Calculated properties

Calculations on LiAg₆Cd (P4/mmm) with r²SCAN, with independent particles yield a k_film(193 nm) of 1.23, a refractive index n of the film at 193 nm of 0.94 and an absorber thickness for OD = 3 at λ = 193 nm of 91 nm.